Calculated properties

crystal & method & remark & optical dielectric constant & static dielectric constant \\
\hline
melt-quenched amorphous In$_{2}$O$_{3}$–SnO$_{2}$–ZnO (69.1 mol% In$_{2}$O$_{3}$, 14.1 mol% SnO$_{2}$, 16.7 mol% ZnO) & r²SCAN+rVV10 & a learned potential made the glass & 4.50 & 16.2 \\